Calculated properties

Task: estimate the N12 result for a neutral Ge monovacancy in yttrium cobalt germanide YCoGe (space group P4/nmm) (supercell size: 24 atoms).
Answer: density of states N(E) averaged over approximately E<sub>F</sub> ± 0.4 eV 0.854 states/eV per atom

Q: What does r2SCAN give for a Lu dopant on an Y site (next to 6 S) in Y<sub>6</sub>Se<sub>2</sub>S<sub>3</sub> (space group C2/m) (1 out of 18)?
A: The density of states N(E) averaged over approximately E<sub>F</sub> ± 0.4 eV is 0.571 states/eV per atom.